- RbKHg2As2 (P-3m1): r2SCAN+rVV10 Rb-projected ⟨ωph⟩ 73 cm⁻¹, K-projected ⟨ωph⟩ 109 cm⁻¹, Hg-projected ⟨ωph⟩ 68 cm⁻¹, As-projected ⟨ωph⟩ 129 cm⁻¹